With hybrid DFT (HSE06), we obtain for a Pd_Zn center in wurtzite ZnO (charge +2, spin 1, about C3v symmetry, nucleus: Zn with 4 O at 1.92 to 2.06 Å, 3.02 Å from the atom with the most spin, mean of 3 alike) a ⁶⁷Zn quadrupolar coupling constant C_Q of 29.9 MHz, an asymmetry parameter η of 0.25, a Voronoi atomic spin population ρ of -0.001 electrons, a site-projected net spin of s character (PAW sphere) of -0.001 electrons, a p contribution to the site's PAW-sphere spin magnetisation of -0.002 electrons and an integrated d spin density inside the atomic PAW sphere of 0.002 electrons.